Within LDA, Mo$_{2}$WS$_{2}$Se$_{4}$ [Cm, #8] (-2.4% biaxial strain in the (001) plane) is found to have a calculated minimum vertical band gap of 1.309 eV. Within PBEsol, PdCs$_{2}$H$_{6}$ [Fm$\bar{3}$m, #225] is found to have a bulk modulus of 13 GPa. CrCu$_{2}$I$_{6}$ [R3, #146] was studied in rev-vdW-DF2, where its D(E) averaged from about 0.2 eV below to about 0.2 eV above E$_{F}$ equals 0.886 states/eV per atom, its spin polarization near E$_{F}$ equals 33.84 % and its largest local magnetic moment (spin contribution) equals 2.928 Bohr magnetons. Within OFR2, Ru$_{2}$LaSi [Cmcm, #63] is found to have a D(E) averaged from about 0.2 eV below to about 0.2 eV above E$_{F}$ of 0.630 states/eV per atom.